DD-r2SCANH with spin-orbit coupling predicts that the silver cadmium indium sulfide AgCdInS3 [Cm] has a calculated band gap of 1.53 eV.
r2SCAN, from the Fermi surface predicts that the Ta-Nb-W compound Ta4Nb2W3 [I4/mmm] has a ⟨ħω_p⟩ of 7.14 eV.